DFT results

Q: What does r2SCAN+rVV10 give for the (100) surface of CaGeO₃ perovskite (space group Pnma) (film 5.3 angstroms in thickness)?
A: The surface energy is 1.26 J/m2.

Task: estimate the PET-OMat-S (machine-learned potential) result for the (0001) surface of IrAl3 (space group P63/mmc) (15.5 Å film).
Answer: surface energy 1.21 J/m2

Q: What does r²SCAN give for the (001) surface of FeZn₂ (space group Cmcm) (film 8.4 angstroms in thickness)?
A: The surface energy is 1.37 J/m2.

Task: estimate the HSE result for the (010) surface of Sr₄Ca₃Au₂ (space group C2/m) (film 6.2 angstroms in thickness) (remark: doubtful: it includes the strain energy of another functional's geometry).
Answer: surface energy 0.47 J/m2